compound; case; functional; remark; energy of the transition state relative to the neutral passivated site alone and a hole at the valence edge of 4H-SiC [eV]; energy of the final state relative to the neutral passivated site alone and a hole at the valence edge of 4H-SiC [eV]
Si DB backed by three C atoms near the interface of SiO2 with the polar faces of 4H-SiC, interface model 3; 0.6 Å into the 4H-SiC from interface 1, the Si face, (0001), of 4H-SiC against SiO2, total charge +1, reaction: Si-H → bare Si + H in a nearby bond; HSE06; "one path at one site in one model; the bonds that change differ from those named; this method missed its lab check"; 1.98; 1.00